PbSnTe3Zn [No. 44] / HSEsol / DOS near EF (about ±0.2 eV) 0.087 states/eV per atom
MoNi [Pmma], +6.75% shear strain between [001] and [100] / PBEsol / DOS near EF (about ±0.2 eV) 0.909 states/eV per atom / average electron speed at the Fermi level 3.188 10⁵ m/s / E_strain 18.93 meV atom⁻¹ / shear stress 6.779 GPa
SnGe3 [R-3m] / PBEsol / DOS near EF (about ±0.2 eV) 0.058 states/eV per atom
L12 Pt3V, +3% uniaxial deformation along [001], cell otherwise fixed / GAM / DOS near EF (about ±0.2 eV) 1.283 states/eV per atom / average electron speed at the Fermi level 2.139 10⁵ m/s / DOS spin polarization near EF 75.79 % / max. atomic spin moment ms 1.654 μB / E_strain 10.85 meV atom⁻¹ / uniaxial stress (tension positive) 7.951 GPa; vs expt.: unstrained Pt3V (phase not stated): ordered moment 1 μB (for V, 1.7 K, atomically ordered)
PdTi4Zn [No. 65] / HISS (remark: doubtful: the average over energy may be far from the value at the Fermi level itself, and can even change the other way) / DOS near EF (about ±0.2 eV) 0.328 states/eV per atom
Al2Re3Si4 [No. 5] / HSE06 / DOS near EF (about ±0.2 eV) 0.245 states/eV per atom
Ti [Fddd] / r2SCAN+SOC / DOS near EF (about ±0.2 eV) 1.913 states/eV per atom / average electron speed at the Fermi level 2.390 10⁵ m/s
HgSnSTe [C2/m], on the lattice of PbSnSTe / PBEsol / DOS near EF (about ±0.2 eV) 0.406 states/eV per atom
Nb4InB2P [P-6m2] / LDA (VWN) / DOS near EF (about ±0.2 eV) 0.250 states/eV per atom
RhSi3Sr [No. 107] / r2SCAN+SOC / DOS near EF (about ±0.2 eV) 0.356 states/eV per atom
IrRh [No. 123] / r2SCAN+SOC / DOS near EF (about ±0.2 eV) 1.074 states/eV per atom
CoNi6Sb [No. 187] / PBEsol / DOS near EF (about ±0.2 eV) 1.170 states/eV per atom / DOS spin polarization near EF -59.67 % / VRH shear modulus G 78.24 GPa / VRH Young's modulus 208.7 GPa / single-crystal elastic constant C11 331.8 GPa / single-crystal elastic constant C12 162.2 GPa
Al6CuTa [No. 123], using the TiTaAl6 cell parameters / HSE06 / DOS near EF (about ±0.2 eV) 0.340 states/eV per atom
CoFeSi2Sr [No. 119], under biaxial strain of +1.5% in the (001) plane / rSCAN / DOS near EF (about ±0.2 eV) 0.535 states/eV per atom
NbW [No. 146] / r2SCAN / DOS near EF (about ±0.2 eV) 0.837 states/eV per atom
BIn3N2P2 [No. 156] / AM05 / DOS near EF (about ±0.2 eV) 0.101 states/eV per atom
Zr3Pt [Pm-3n] / HSE06 (remark: doubtful: the average over energy may be far from the value at the Fermi level itself, and can even change the other way) / DOS near EF (about ±0.2 eV) 0.855 states/eV per atom
Ti4Zn [No. 139], under biaxial strain of +2.4% in the (100) plane / LDA / DOS near EF (about ±0.2 eV) 1.320 states/eV per atom
Al2Pd3Y [No. 191] / BEEF-vdW / DOS near EF (about ±0.2 eV) 0.574 states/eV per atom
Co3NbRu3Ta [No. 99] / LDA / DOS near EF (about ±0.2 eV) 1.065 states/eV per atom
PRu2SiSr [No. 107] / HSE06 / DOS near EF (about ±0.2 eV) 0.354 states/eV per atom
HgPSb [No. 8], +0.8% uniaxial deformation along [010] / r2SCAN-L / DOS near EF (about ±0.2 eV) 0.089 states/eV per atom
BiS2Ti [No. 187] / WC / DOS near EF (about ±0.2 eV) 0.761 states/eV per atom / average electron speed at the Fermi level 3.977 10⁵ m/s / DOS spin polarization near EF -2.36 % / max. atomic spin moment ms 0.122 μB
TaRuCo [P63/mmc], at 3 GPa / LDA / DOS near EF (about ±0.2 eV) 0.654 states/eV per atom
orthorhombic PtSi [No. 62] / r2SCAN+SOC / DOS near EF (about ±0.2 eV) 0.231 states/eV per atom
AuSiY [No. 189] / PBEsol / DOS near EF (about ±0.2 eV) 0.189 states/eV per atom / VRH shear modulus G 58.42 GPa / VRH Young's modulus 149.9 GPa / single-crystal elastic constant C11 179.9 GPa / single-crystal elastic constant C12 75.98 GPa / single-crystal elastic constant C13 85.56 GPa
BiIn [No. 129] / LDA / DOS near EF (about ±0.2 eV) 0.265 states/eV per atom
Au4Ba2GaIn2Zn [No. 21], under biaxial strain of -1% in the (001) plane / LDA / DOS near EF (about ±0.2 eV) 0.568 states/eV per atom
NiSiSr [No. 129], under biaxial strain of -1% in the (001) plane / PBEsol / DOS near EF (about ±0.2 eV) 0.585 states/eV per atom / E_strain 1.380 meV atom⁻¹ / mean in-plane stress σ∥ (positive = tensile) -0.939 GPa
CSi3 [No. 160] / r2SCAN (remark: doubtful: the k-mesh, or the interpolation on it, may be too coarse) / DOS near EF (about ±0.2 eV) 0.157 states/eV per atom / average electron speed at the Fermi level 6.329 10⁵ m/s / ħω_p (directional average) 3.457 eV / ħω_p,ab 3.722 eV / unscreened plasma frequency along c 2.854 eV / directionally averaged resistivity–mean free path product 27.90 10⁻¹⁶ Ω m²
FeNiZn2 [No. 123] / PBEsol / DOS near EF (about ±0.2 eV) 0.535 states/eV per atom / average electron speed at the Fermi level 4.218 10⁵ m/s / DOS spin polarization near EF -38.99 % / VRH shear modulus G 70.42 GPa / VRH Young's modulus 184.6 GPa / single-crystal elastic constant C11 280.2 GPa
NiV [No. 221], using the MoV cell parameters / HSE06 / DOS near EF (about ±0.2 eV) 0.428 states/eV per atom / DOS spin polarization near EF 99.28 % / max. atomic spin moment ms 1.875 μB